Simulation summary

We ran HSE06 on an N vacancy near the interface of Al2SiO5 on GaN(0001) (6.1 Å into the GaN from interface 2, the N face, (000-1), of GaN against Al2SiO5, at a site bonded to 4 Ga) (remark: one site in one model; this method missed its lab check) and found that its isotropic Ga-69 hyperfine coupling of the atom with the most spin (charge state +2) is 145.1 MHz.